a-SiO2 slab with 4.1 surface OH per nm², hexanethiol adsorbed, slab cell with a surface area of 1.45 nm²
functional: transition-state theory on HSE06-D3(BJ)//r²SCAN+rVV10
remark: not checked against measurements; one patch of a glass that a learned potential made; the slab has a lower form
Arrhenius activation energy of molecular desorption (250 °C): 1.05 eV
log10 of the rate constant of molecular desorption in s⁻¹ (150 °C): 5.4
log10 of the rate constant of molecular desorption in s⁻¹ (250 °C): 7.8
log10 of the rate constant of molecular desorption in s⁻¹ (350 °C): 9.4
log10 of the rate constant of molecular desorption in s⁻¹ (450 °C): 10.6